{"formula": "Hf6GeAs2 (10-10)", "sg": "P-62m", "case": "thickness t = 18.7 Å", "xc": "HSE06", "electronic density of states near the Fermi level (within about 0.2 eV) [states/eV per atom]": 0.416}
{"formula": "BaCo2B2", "sg": "I4/mmm", "case": "(101) surface, 13.7 Å film", "xc": "mBEEF", "calculated bandgap [eV]": 0.00}
{"formula": "HfRhAs (hafnium rhodium arsenide)", "sg": "P-62m", "xc": "PBEsol", "bulk elastic modulus [GPa]": 196}
{"formula": "Ta-Mo compound Ta3Mo", "case": "(001)-oriented film, film thickness ~11 Å, {332}-oriented with respect to the parent cubic axes, Nb in place of the outermost Ta", "xc": "HISS", "electronic density of states near the Fermi level (within about 0.2 eV) [states/eV per atom]": 0.675}